Computed values

iron monoxide (FeO) [P4_2/mmc] was studied in r2SCAN+U, where its mass per unit volume equals 4.90 g cm⁻³ and its signed distance to the hull of all other phases (positive above) equals 65 meV atom⁻¹. In the lab, FeO (cubic, Fm-3m) shows a density of 5700 kg/m³ (298 K).
CsFe12Si16O48 [C2] was studied in r2SCAN+U+rVV10, where its shear modulus μ equals 30 GPa and its Young's modulus (Y) equals 77 GPa.